DFT results

| compound | symmetry | method | volume per atom [Å^3/atom] |
|---|---|---|---|
| PbGe9 | Imm2 | GFN1-xTB (tight binding) | 25.7 |